First-principles data

With PBEsol+DMFT, we obtain for K₂CoF₂Br₂ (C2/m) (+2% biaxial (001) strain at constant perpendicular cell length) a long-time d-shell moment in the paramagnet (maximum over sites) of 2.957 Bohr magnetons and a largest instantaneous d-shell magnetic moment of 2.969 Bohr magnetons.
Calculations on SnFe₃Ge₂ (P6/mmm) with PBEsol+DMFT yield a long-time d-shell moment in the paramagnet (maximum over sites) of 1.200 Bohr magnetons, a largest instantaneous d-shell magnetic moment of 2.019 Bohr magnetons and a quasiparticle mass renormalization of 2.888.
Calculations on Ir2Ru (Immm) with PBEsol+DMFT yield a long-time d-shell moment in the paramagnet (maximum over sites) of 0.082 Bohr magnetons, a largest instantaneous d-shell magnetic moment of 1.569 Bohr magnetons and a quasiparticle mass renormalization of 1.075.
Calculations on Ti₃VC₂Sb₂ (P3m1) with PBEsol+DMFT yield a long-time d-shell moment in the paramagnet (maximum over sites) of 0.154 Bohr magnetons, a largest instantaneous d-shell magnetic moment of 1.828 Bohr magnetons and a quasiparticle mass renormalization of 1.144.
Calculations on HfTiSe2Te2 (P2/m) (-1% uniaxial strain along [010]) with PBEsol+DMFT yield a long-time d-shell moment in the paramagnet (maximum over sites) of 0.113 Bohr magnetons, a largest instantaneous d-shell magnetic moment of 1.508 Bohr magnetons and a quasiparticle mass renormalization of 1.110.
Calculations on TiHfB2 (Amm2) with PBEsol+DMFT yield a long-time d-shell moment in the paramagnet (maximum over sites) of 0.125 Bohr magnetons, a largest instantaneous d-shell magnetic moment of 1.567 Bohr magnetons and a quasiparticle mass renormalization of 1.092.
With PBEsol+DMFT, we obtain for Nb₃Co₄Zn (R3̄m) a long-time d-shell moment in the paramagnet (maximum over sites) of 0.908 Bohr magnetons, a largest instantaneous d-shell magnetic moment of 1.761 Bohr magnetons and a quasiparticle mass renormalization of 2.286.
With PBEsol+DMFT, we obtain for A15 Nb₃Sn (Pm3̄n) a long-time d-shell moment in the paramagnet (maximum over sites) of 0.175 Bohr magnetons, a largest instantaneous d-shell magnetic moment of 1.747 Bohr magnetons and a quasiparticle mass renormalization of 1.131.
With PBEsol+DMFT, we obtain for La₂NiAg (P4/mmm) a long-time d-shell moment in the paramagnet (maximum over sites) of 0.104 Bohr magnetons, a largest instantaneous d-shell magnetic moment of 1.036 Bohr magnetons and a quasiparticle mass renormalization of 1.121.
Calculations on Rh₃P₃I₅Cl (P31m) with PBEsol+DMFT yield a long-time d-shell moment in the paramagnet (maximum over sites) of 0.000 Bohr magnetons and a largest instantaneous d-shell magnetic moment of 1.159 Bohr magnetons.
Calculations on CrIrAu2 (P4/mmm) with PBEsol+DMFT yield a long-time d-shell moment in the paramagnet (maximum over sites) of 3.894 Bohr magnetons and a largest instantaneous d-shell magnetic moment of 4.060 Bohr magnetons.
Calculations on Ta₂VSi₂C₅ (P3m1) with PBEsol+DMFT yield a long-time d-shell moment in the paramagnet (maximum over sites) of 0.088 Bohr magnetons, a largest instantaneous d-shell magnetic moment of 1.670 Bohr magnetons and a quasiparticle mass renormalization of 1.039.